Calculated properties

PNSe (space group P32) by LDA -> B0 48 GPa
SrZn2Al2 (space group P4/mmm) by WC -> B0 64 GPa
SrRh2As2 (space group I4/mmm) by PBEsol -> B0 86 GPa
tetragonal LaPd2Au (space group P4/mmm) by PBEsol -> B0 126 GPa
Cu2HgIn2Se4S (space group Cm) by PBEsol -> B0 62 GPa
Ca4AsTe2Cl (space group I4/mmm) by PET-OMAD-S (machine-learned potential) -> B0 37 GPa
CrNi5 (space group P-62m) by PBEsol -> B0 245 GPa
tetragonal MgLaGa2 (space group P4/mmm) by MACE-MPA-0 (machine-learned potential) -> B0 50 GPa
Ga3AlP2N2 (space group Cmm2) by r²SCAN -> B0 125 GPa
tetragonal Sn3CGe2 (space group I-4m2) by MACE-MPA-0 (machine-learned potential) -> B0 71 GPa
orthorhombic ordered Hg0.5Zn0.5S (space group Pmn21) by PBEsol -> B0 68 GPa
tetragonal SrIr2In2 (space group I4/mmm) by PET-OMat-S (machine-learned potential) -> B0 96 GPa
trigonal SnZr2S3Se3 (space group P3m1) by MACE-MPA-0+D3(BJ) (machine-learned potential) -> B0 40 GPa
cubic Pt7Sn (space group Fm-3m) by HSE06 -> B0 248 GPa
trigonal CsGeAs (space group P3m1) by PBEsol -> B0 33 GPa
VPd2Ag (space group P4/mmm) by HSE06 -> B0 156 GPa